First-principles data

r2SCAN+rVV10 predicts that an orthorhombic (Pca2_1) HfO2(111) ferroelectric capacitor with Ru(0001) electrodes at zero bias (thickness 8 cation layers, hcp-Ru strained to the film's in-plane lattice, single domain, abrupt interfaces, cubic fluorite as the polarization reference) (remark: this method missed its lab check; includes any change in the interface's bonding) has a switching-induced shift of the electron injection barrier (P away from minus toward the electrode) of -0.24 eV and a screening length λ_eff of -0.031 angstrom.
spin-polarized r2SCAN+rVV10 on geometries relaxed without spin gives a shorted FeCAP made of (001)-oriented Pca21 Hf0.5Zr0.5O2 and (111)-oriented, nitrogen-terminated VN electrodes (film thickness 8 cation planes, ordered cation arrangement, misfit strain taken up by rock-salt VN, sharp interfaces, no domain walls, P measured from cubic fluorite) (remark: the same calculation in r2SCAN+rVV10 missed its lab check; an electrode reconstructed; sensitive to spin; includes any change in the interface's bonding) a switching-induced shift of the electron injection barrier (P away from minus toward the electrode) of -1.43 eV.
RPBE on r2SCAN+rVV10 geometries predicts that an orthorhombic (Pca2_1) HfO2(001) ferroelectric capacitor with Mo(110) electrodes at zero bias (8 cation planes thick, bcc Mo strained to fit the film, abrupt single-domain model, polarization counted from cubic fluorite, with 1 O added for each outermost cation at its top interface, at the top electrode) (remark: the same calculation in r2SCAN+rVV10 missed its lab check; includes any change in the interface's bonding) has a switching-induced shift of the electron injection barrier (P away from minus toward the electrode) of 0.36 eV.
TASK on r2SCAN+rVV10 geometries gives an orthorhombic (Pca2_1) ZrO2(001) ferroelectric capacitor with Mo(110) electrodes at zero bias (8 cation planes thick, bcc Mo strained to fit the film, abrupt single-domain model, polarization counted from cubic fluorite, with 1/2 F added for each outermost cation at its top interface, at the bottom electrode) (remark: the same calculation in r2SCAN+rVV10 missed its lab check; includes any change in the interface's bonding) a switching-induced shift of the electron injection barrier (P away from minus toward the electrode) of -0.01 eV.
RPBE on r2SCAN+rVV10 geometries gives a RuO2(101)/PbZr0.5Ti0.5O3(001)/RuO2(101) capacitor (P4mm film, O-terminated electrodes) under short-circuit conditions (11 cation planes thick, ending in (Zr,Ti)O2, ordered alloy, rutile RuO2 strained to fit the film, abrupt single-domain model) (remark: the same calculation in r2SCAN+rVV10 missed its lab check; the electrode is strained by up to 5.5%; an electrode reconstructed; sensitive to spin; includes any change in the interface's bonding) a switching-induced shift of the electron injection barrier (P away from minus toward the electrode) of 1.09 eV.
LDA on r2SCAN+rVV10 geometries predicts that a wurtzite-phase Al0.67Sc0.33N(0001) layer between two molybdenum (110) contacts held at the same potential (8 cation planes thick, ordered alloy with zigzag chains of the rarer cation, bcc Mo strained to fit the film, single domain, with In in place of all the outermost cations at its top interface, at the bottom electrode) (remark: the same calculation in r2SCAN+rVV10 missed its lab check; an interface reacted; includes any change in the interface's bonding) has a switching-induced shift of the electron injection barrier (P away from minus toward the electrode) of -0.42 eV.
PBEsol on r2SCAN+rVV10 geometries predicts that a Pca2_1 Hf0.5Zr0.5O2(001) ferroelectric capacitor with RuAl(110) top and bottom electrodes in short circuit (8 cation planes thick, ordered alloy, CsCl-type RuAl strained to fit the film, abrupt single-domain model, polarization counted from cubic fluorite, with 1/2 O removed and 1/2 F added for each outermost cation at its top interface, at the top electrode) (remark: the same calculation in r2SCAN+rVV10 missed its lab check; includes any change in the interface's bonding) has a switching-induced shift of the electron injection barrier (P away from minus toward the electrode) of -0.67 eV.
LDA on r2SCAN+rVV10 geometries gives an orthorhombic (Pca2_1) ZrO2(001) ferroelectric capacitor with Ta(110) electrodes at zero bias (8-cation-layer film, bcc-Ta strained to the film lattice, abrupt monodomain model, polarization referenced to the cubic fluorite phase) (remark: the same calculation in r2SCAN+rVV10 missed its lab check; includes any change in the interface's bonding) a switching-induced shift of the electron injection barrier (P away from minus toward the electrode) of -0.42 eV.